{"formula": "hydroxylated monoclinic HfO2(-111) surface (2.3 terminal OH/nm², 2.3 bridging OH/nm²)", "case": "C atom (in C6H17HfN2; bonded to 2 H, N and C; one of 2 alike) of the adsorbed product of the step O-Hf(NEtMe)3* → O-HfH(NEtMe)2* + MeN=CHMe (earlier: Hf(NEtMe)4 binds at O-H and loses NEtMe as HNEtMe), adsorbate coverage of 0.76 per nm²", "xc": "r²SCAN on r²SCAN+rVV10 geometries", "remark": "the product may have lower forms", "Bader charge on C in the ground state [e]": 0.40, "Bader atomic charge q(C) in the core-hole final state, hole charge counted [e]": -0.72, "Bader electrons gained by the adsorbate upon core-hole creation (overestimates the charge transfer)": 0.16, "initial-state C 1s CLS range over like atoms (max − min) [eV]": 0.18}
{"formula": "1 ML H(fcc)/Ru(0001)", "case": "C atom (in C7H20NSi, which has no bond to the surface; bonded to 2 H, C and N; one of 2 alike) of reacted SiMe3(NEt2) (turned into C7H20NSi (with H from the slab, with no bond to the surface)), adsorbate coverage of 0.99 per nm²", "xc": "r²SCAN on r²SCAN+rVV10 geometries", "remark": "other products may be lower; the hole is probably overscreened in this small cell", "Bader atomic charge q(C) in the core-hole final state, hole charge counted [e]": -0.80, "Bader electrons gained by the adsorbate upon core-hole creation (overestimates the charge transfer)": 0.36}
{"formula": "SiO2 (amorphous, dried, strained and exposed Si, free OH: 1.4/nm²)", "case": "C atom (bonded to 3 H and N; one of 2 alike) of intact adsorbed 1,3-dimethylimidazol-2-ylidene, adsorbate coverage of 0.69 per nm²", "xc": "r²SCAN on r²SCAN+rVV10 geometries", "remark": "one small patch, and a learned potential made the glass; the surface is metastable, as it has a lower form", "Bader charge on C in the ground state [e]": 0.38, "Bader atomic charge q(C) in the core-hole final state, hole charge counted [e]": -0.72, "Bader electrons gained by the adsorbate upon core-hole creation (overestimates the charge transfer)": 0.09, "initial-state C 1s CLS range over like atoms (max − min) [eV]": 0.09}
{"formula": "clean RuAl(110) slab", "case": "C atom (bonded to N and 3 C) of intact adsorbed tBuNH2, adsorbate coverage of 1.00 per nm²", "xc": "r²SCAN on r²SCAN+rVV10 geometries", "Bader charge on C in the ground state [e]": 0.35}
{"formula": "a-Ta2O5 (4.7 OH/nm²)", "case": "C atom (in C2H6Al; bonded to 3 H and Al; one of 2 alike) of the adsorbed product of the step O-H* + AlMe3 → O-AlMe2* + CH4, adsorbate coverage of 0.79 per nm²", "xc": "r²SCAN on r²SCAN+rVV10 geometries", "remark": "one small patch, and a learned potential made the glass; the surface is metastable, as it has a lower form; the product may have lower forms", "Bader charge on C in the ground state [e]": -0.70, "Bader atomic charge q(C) in the core-hole final state, hole charge counted [e]": -1.36, "Bader electrons gained by the adsorbate upon core-hole creation (overestimates the charge transfer)": 0.09, "initial-state C 1s CLS range over like atoms (max − min) [eV]": 0.17}
{"formula": "bare NiSi(010), in the setting Pnma, whose b is the shortest axis", "case": "C atom (bonded to 3 H and Al) of intact adsorbed AlMe3, coverage 0.89 per nm²", "xc": "r²SCAN on r²SCAN+rVV10 geometries", "remark": "the thin slab distorts; the surface is metastable, as it has a lower form; at best metastable, as a reacted form is lower", "Bader charge on C in the ground state [e]": -0.68, "Bader atomic charge q(C) in the core-hole final state, hole charge counted [e]": -1.35, "Bader electrons gained by the adsorbate upon core-hole creation (overestimates the charge transfer)": 0.44}
{"formula": "p(2×1)-O/Mo(110) (0.5 ML, threefold hollow)", "case": "C atom (in C2H5S; bonded to 3 H and C) of reacted EtSH (split into C2H5S (on Mo) and H (on Mo)), adsorbate coverage of 0.89 per nm²", "xc": "r²SCAN on r²SCAN+rVV10 geometries", "remark": "other products may be lower; the hole is probably overscreened in this small cell", "Bader atomic charge q(C) in the core-hole final state, hole charge counted [e]": -1.11, "Bader electrons gained by the adsorbate upon core-hole creation (overestimates the charge transfer)": 0.45}
{"formula": "pristine p(2×2)-reconstructed Si(100) with buckled dimers", "case": "C atom (bonded to 3 H and C; C-C 1.53 Å; one of 2 alike) of intact adsorbed GaEt3, adsorbate coverage of 0.85 per nm²", "xc": "r²SCAN on r²SCAN+rVV10 geometries", "remark": "at best metastable, as a reacted form is lower", "Bader charge on C in the ground state [e]": 0.01, "Bader atomic charge q(C) in the core-hole final state, hole charge counted [e]": -1.11, "Bader electrons gained by the adsorbate upon core-hole creation (overestimates the charge transfer)": 0.14, "initial-state C 1s CLS range over like atoms (max − min) [eV]": 0.20}